Q: What does DFT (PBE) give for RbBiO2 in R-3m?
A: The calculated minimum direct band gap is 1.625 eV.

Task: estimate the DFT-LDA result for Na2MgZnAs2 in P-4m2.
Answer: calculated minimum direct band gap 0.564 eV